{"formula": "CuIn2AsTe2(1 0 0)", "sg": "I-4m2, No. 119", "case": "d_slab = 6.5 Å", "xc": "DFT (r2SCAN)", "remark": "doubtful", "electron work function [eV]": 4.52}
{"formula": "CoV", "case": "(110)-cut slab, about 10 Å thick, with ruthenium in place of the outermost cobalt", "xc": "DFT (PBEsol)", "electron work function [eV]": 4.91}
{"formula": "TaSn3S8", "sg": "C2/m, No. 12", "case": "two-dimensional (2D) nanosheet, number of layers: 1", "xc": "rVV10", "electron work function [eV]": 5.73}
{"formula": "Co4Ni(0 0 1)", "sg": "Immm, No. 71", "case": "d_slab = 18.3 Å", "xc": "DFT (PBEsol)", "electron work function [eV]": 4.46}
{"formula": "Cu2Sb2Se5", "sg": "C2/m, No. 12", "case": "two-dimensional (2D) nanosheet, number of layers: 2", "xc": "DFT (r2SCAN)", "electron work function [eV]": 5.59}
{"formula": "BaPd4B(0 0 1)", "sg": "Pnma, No. 62", "case": "d_slab = 11.9 Å", "xc": "DFT (PBEsol)", "electron work function [eV]": 3.07}
{"formula": "LaYAgZn(1 1 0)", "sg": "F-43m, No. 216", "case": "d_slab = 15.5 Å", "xc": "hybrid DFT (HSE06)", "electron work function [eV]": 3.19}
{"formula": "BaSrPdAg(1 1 0)", "sg": "F-43m, No. 216", "case": "d_slab = 10.8 Å", "xc": "DFT-LDA", "electron work function [eV]": 2.45}
{"formula": "Zr3Al2", "sg": "P42/mnm", "case": "(100) surface, 3.8 Å film", "xc": "DFT (PBEsol)", "electron work function [eV]": 3.94}
{"formula": "Hf2TiSe2Te4", "sg": "C2/m, No. 12", "case": "two-dimensional (2D) nanosheet, number of layers: 2", "xc": "DFT (r2SCAN)", "electron work function [eV]": 5.02}
{"formula": "Zr4Ag(0 0 1)", "sg": "I4/mmm, No. 139", "case": "d_slab = 10.6 Å", "xc": "DFT (PBEsol)", "electron work function [eV]": 4.03}
{"formula": "ScRu2P2(1 0 0)", "sg": "I4/mmm, No. 139", "case": "d_slab = 4.0 Å", "xc": "optB86b-vdW", "electron work function [eV]": 4.82}
{"formula": "Be6NiZn(11-20)", "sg": "R-3m, No. 166", "case": "d_slab = 9.2 Å", "xc": "SG4", "electron work function [eV]": 4.99}
{"formula": "CoCu8(0 0 1)", "sg": "I4/mmm, No. 139", "case": "d_slab = 5.3 Å", "xc": "HSE12s", "electron work function [eV]": 4.38}
{"formula": "Cu8Al3(1 0 0)", "sg": "C2/m, No. 12", "case": "d_slab = 4.0 Å", "xc": "hybrid DFT (HSE06)", "electron work function [eV]": 4.37}
{"formula": "HfTi2Sb(0 0 1)", "sg": "Cmcm, No. 63", "case": "d_slab = 3.9 Å", "xc": "DFT (r2SCAN)", "electron work function [eV]": 3.99}
{"formula": "IrPt", "case": "(001) film, about 8 Å thick, with Ni for the outermost Ir", "xc": "hybrid DFT (HSE06)", "electron work function [eV]": 5.12}
{"formula": "AuCu2NiSn2(1 0 0)", "sg": "C2/m, No. 12", "case": "d_slab = 6.5 Å", "xc": "DFT (PBEsol)", "electron work function [eV]": 4.48}
{"formula": "AgS2(0 0 1)", "sg": "Pa-3, No. 205", "case": "d_slab = 12.2 Å", "xc": "DFT-LDA", "electron work function [eV]": 5.42}
{"formula": "Rh2NiZn3(10-10)", "sg": "P-3m1, No. 164", "case": "d_slab = 7.2 Å", "xc": "hybrid DFT (HSE06)", "electron work function [eV]": 4.55}
{"formula": "SrLa4(1 0 1)", "sg": "I4/mmm, No. 139", "case": "d_slab = 11.0 Å", "xc": "DFT (r2SCAN)", "electron work function [eV]": 2.78}
{"formula": "Ni5Ge(1 0 0)", "sg": "Cmmm, No. 65", "case": "d_slab = 10.6 Å", "xc": "DFT (r2SCAN)", "electron work function [eV]": 4.87}
{"formula": "CaIrCoSi2(1 0 0)", "sg": "I-4m2, No. 119", "case": "d_slab = 4.0 Å", "xc": "optB88-vdW", "electron work function [eV]": 4.00}
{"formula": "La2NiCuO6", "sg": "R-3", "case": "(11-20) surface, 5.4 Å film", "xc": "DFT (r2SCAN)", "electron work function [eV]": 5.89}